Simulation summary

Within r2SCAN (VASP, relaxed), S hopping along Si⁴⁺-NH(for O)-Si⁴⁺ in amorphous SiO2, model A (across 31: Si-O-Si 142°) is found to have a defect formation energy relative to the atom in c-Si of 0.641 eV and a hop reaction energy (EFS − EIS) of -0.0963 eV. Within MP2 (PySCF), the HF + F2(H3C)Si-OCF3 reaction is found to have an activation energy barrier of 1.037 eV and a reaction energy of -0.370 eV. oxygen adsorbed on a single atomic layer of palladium over rhodium on iridium (111) subjected to +1% strain was studied in the mean of r2SCAN and BEEF-vdW, where its oxygen adsorption energy (θ = 1/4 ML) equals -1.03 eV, its differential adsorption energy of oxygen on going from 1/4 to 1/2 monolayer equals -0.421 eV, its oxygen adsorption energy for the coverage step from 1/2 to 1 ML equals 0.77 eV, its Φ(1/4 ML) − Φ(clean) equals 0.77 eV, its perpendicular O–substrate stretch at θ = 1/4 ML equals 440 cm⁻¹ and its energy change on swapping the surface and subsurface layers under oxygen equals -0.090 eV atom⁻¹. Within r2SCAN (VASP, relaxed), B for Si in plane 2 (site 4, with 3 Ti and 3 Si as neighbours) at a contact of amorphous Ti0.50Si0.50 on Si, sample 14 is found to have a segregation energy E_seg from the bulk of -0.443 eV, a ΔΦBn of 0.162 eV and a dopant-induced volume change ΔV of -10.5 Å³. Within LDA (SIESTA, unrelaxed, basis: double-ζ polarised, mesh ang: 28, transmission mesh ang: 130), a (10-14) grain boundary in Ru is found to have a GB resistance-area product (RA) of 0.5693 fΩ m². Within PET-MAD (a learned potential), a Σ13(510) grain boundary in Cu with its roomy atom taken out and S for its tight atom is found to have a per-defect segregation energy of -0.361 eV and a GB expansion eGB of 1.06 angstrom. the Cu Σ11(113) grain boundary with C at interstitial site 1, C substituted at the loose site and a vacancy at the tight site in a 3-fold supercell was studied in LDA (SIESTA, on a learned potential's structure, single-ζ), where its GB resistance-area product (RA) equals 0.7585 fΩ m². Within kinetic Monte Carlo on PET-MAD (a learned potential), oxygen on Nb(110), after 3 L of O2 at 700 K is found to have an oxygen surface coverage of 0.51 ML. Within PET-MAD (a learned potential), the O jump along Si(0)-Si(2+)-O in SiO2/Si(001) interface model B (entry 30, Si-Si distance 2.37 Å, Si-O-Si angle 143°) at a strain of +5.8% is found to have a hop reaction energy (EFS − EIS) of 5.33 eV and an E_mig of 5.55 eV. the oxygen jump along the Si⁴⁺-NH-Si⁴⁺ bridge in model G of amorphous SiO2 (NH in place of the bridging oxygen, across site 21, Si-O-Si bond angle of 130°) was studied in PET-MAD (a learned potential, repeats: 2x2x1), where its defect formation energy relative to the atom in c-Si equals 2.54 eV and its E_mig equals 1.29 eV. Within PET-MAD (a learned potential), oxygen on a monolayer of Mo on Nb(110) is found to have an oxygen adsorption energy (θ = 1/4 ML) of -5.32 eV, a differential adsorption energy of oxygen on going from 1/4 to 1/2 monolayer of -4.90 eV, an oxygen adsorption energy for the coverage step from 1/2 to 1 ML of -4.28 eV and a perpendicular O–substrate stretch at θ = 1/4 ML of 427 cm⁻¹. oxygen on a monolayer of Cu on Cu on V(110) at +4% strain was studied in PET-MAD (a learned potential), where its oxygen adsorption energy (θ = 1/4 ML) equals -3.30 eV, its differential adsorption energy of oxygen on going from 1/4 to 1/2 monolayer equals -2.44 eV, its oxygen adsorption energy for the coverage step from 1/2 to 1 ML equals -0.553 eV and its perpendicular O–substrate stretch at θ = 1/4 ML equals 224 cm⁻¹. Within r²SCAN, sample 1 of the contact of amorphous Ti0.50(Si,Ge)0.50 on Si0.5Ge0.5 with Ge replaced by B at plane 3, site 3 (2 Ge and 2 Si neighbours) is found to have a dopant-induced volume change ΔV of -11.8 Å³, a residual energy E_res after removing the dopant of 0.00080 eV and an unrecovered volume change after removing the dopant (magnitude) of 0.088 Å³. Within PET-MAD (a learned potential), a Σ = 13 (510) boundary in copper is found to have a γGB of 0.93 J m-2 and a GB expansion eGB of 0.214 angstrom. P replacing Ge at site 6 of an amorphous Ti0.50(Si,Ge)0.50 film in contact with Si0.5Ge0.5 (sample 4, coordination: 7 Ti, 1 Ge, 1 Si) was studied in PET-MAD (a learned potential, unrelaxed), where its segregation energy E_seg from the bulk equals -0.707 eV. Ga for Si in plane 3 (site 1, with 1 Ge and 3 Si as neighbours) at a contact of amorphous Ti0.50(Si,Ge)0.50 on Si0.5Ge0.5, sample 13 was studied in HSE06 + spin-orbit coupling, where its segregation energy E_seg from the bulk equals -0.166 eV and its ΔΦBn equals 0.338 eV. Within HSE06 (CP2K, on relaxed structures), As diffusion jump via Si⁰–Si³⁺–O at the SiO2/Si(110) interface (model C, entry 9, d(Si–Si) = 2.34 Å, ∠Si–O–Si = 134°, q = +1) is found to have a hop reaction energy (EFS − EIS) of 0.788 eV and an E_mig of 1.30 eV. a 2-fold supercell of the (10-14) ruthenium grain boundary with sulfur occupying interstice 1 was studied in PET-MAD (a learned potential), where its per-defect segregation energy equals -1.94 eV, its γGB equals 0.982 J m-2 and its GB expansion eGB equals 0.430 angstrom. Within PET-MAD (a learned potential), the interfacial Si hop in Si(001)/SiO2 at ε = -3.0% (model B, path O-Si⁴⁺-O around site 1, θ(Si-O-Si) = 123°, 150°) is found to have a defect formation energy relative to the atom in c-Si of 4.31 eV and a hop reaction energy (EFS − EIS) of -0.924 eV. Within PET-MAD (a learned potential), O/Pd_2ML/Nb(110) (+2% strain) is found to have an oxygen adsorption energy (θ = 1/4 ML) of -2.47 eV, a differential adsorption energy of oxygen on going from 1/4 to 1/2 monolayer of -1.87 eV, an oxygen adsorption energy for the coverage step from 1/2 to 1 ML of -0.94 eV and a perpendicular O–substrate stretch at θ = 1/4 ML of 328 cm⁻¹. Within r2SCAN (VASP, relaxed), wide sample 1 of the Si0.5Ge0.5/amorphous Ti0.50(Si,Ge)0.50 interface with As in place of Si at site 1 of layer 4 (surrounded by 2 Ge and 2 Si) is found to have a segregation energy E_seg from the bulk of -0.682 eV, a ΔΦBn of -0.402 eV and a dopant-induced volume change ΔV of 2.53 Å³. Within r2SCAN (our DFT code), the H-doped Co Σ11(113) GB (interstitial site 1) is found to have a per-defect segregation energy of -0.129 eV and a γGB of 0.362 J m-2. Within r²SCAN, a Σ3(111) grain boundary in Co with a vacancy at the compressed site (6-fold supercell) is found to have a per-defect segregation energy of 0.00719 eV, a γGB of 1.03 J m-2, a GB expansion eGB of 0.271 angstrom and a GB resistance-area product (RA) of 0.3712 fΩ m². the S dopant occupying the Ge position at site 1, next to 5 Ti and 1 Ge, within amorphous Ti0.50(Si,Ge)0.50 in contact with Si0.5Ge0.5 (sample 13) was studied in r2SCAN (VASP, relaxed), where its segregation energy E_seg from the bulk equals -2.83 eV, its ΔΦBn equals 0.109 eV and its dopant-induced volume change ΔV equals 1.08 Å³. oxygen on a monolayer of Al on Cd(0001) was studied in BEEF-vdW (VASP, free layers: 2, k points: 12, layers: 4), where its oxygen adsorption energy (θ = 1/4 ML) equals -4.15 eV and its perpendicular O–substrate stretch at θ = 1/4 ML equals 311 cm⁻¹. O2 on Ta(110), with oxygen at 3/8 ML, beside the pair was studied in the mean of r2SCAN and BEEF-vdW, where its O2 dissociation barrier equals 0.00 eV, its O2 dissociative adsorption energy E_ads equals -9.30 eV and its φ of the starting surface before O2 is added equals 4.73 eV. interstitial P in the amorphous film of an a-Ti0.50Si0.50/Si contact (site 3, 4 Ti and 4 Si neighbors, sample 17) was studied in HSE06 + spin-orbit coupling, where its segregation energy E_seg from the bulk equals -0.844 eV and its ΔΦBn equals 0.0227 eV. the Ga jump between two O neighbors of Si⁴⁺ in Si(001)/SiO2 interface model A (site 30, Si-O-Si bond angles of 161° and 154°) was studied in PET-MAD (a learned potential), where its hop reaction energy (EFS − EIS) equals -0.00818 eV and its E_mig equals 0.119 eV. Within PET-MAD (a learned potential, grain ang: 16, relaxed ang: 12), a Σ13(510) grain boundary in W with B in hole 1 and Si for its roomy atom is found to have a per-defect segregation energy of -1.64 eV and a GB expansion eGB of 1.03 angstrom. the (110) twist grain boundary (Σ = 3) of Mo containing interstitial impurities, S in cavity 1 and C in cavity 2 was studied in PET-MAD (a learned potential), where its per-defect segregation energy equals -0.901 eV and its GB expansion eGB equals 0.710 angstrom. Within PET-MAD (a learned potential), a (10-15) GB in Ru with F inserted in interstice 2 is found to have a per-defect segregation energy of -2.12 eV, a γGB of 0.648 J m-2 and a GB expansion eGB of 0.490 angstrom. As for Si in plane 1 (site 3, with 4 Ti and 2 Si as neighbours) at a contact of amorphous Ti0.50Si0.50 on Si, sample 7 was studied in HSE06 + spin-orbit coupling, where its segregation energy E_seg from the bulk equals -1.29 eV and its ΔΦBn equals -0.0376 eV.